[PBEsol] monoclinic Ca1 O6 V2 [C2/m] (remark: doubtful): frequency of the lowest Γ-point optical mode (negative values denote imaginary frequencies) = 105.8 cm^-1
[PET-OMAD-S (machine-learned potential)] monoclinic Ge1 Mg1 O8 P2 [C2/m]: frequency of the lowest Γ-point optical mode (negative values denote imaginary frequencies) = 160.6 cm^-1, direction-averaged lattice contribution to the thermal conductivity at 300 K = 8.711 W/(m·K), isotopically pure lattice thermal conductivity κ_pure at 300 K, averaged over x, y and z = 8.817 W/(m·K)
[MACE-MPA-0 (machine-learned potential)] orthorhombic C2 Ta1 V1 [Pmmn]: frequency of the lowest Γ-point optical mode (negative values denote imaginary frequencies) = 103.6 cm^-1
[HSE06] cubic Ag3 F1 O4 S1 [P-43m]: frequency of the lowest Γ-point optical mode (negative values denote imaginary frequencies) = 42.56 cm^-1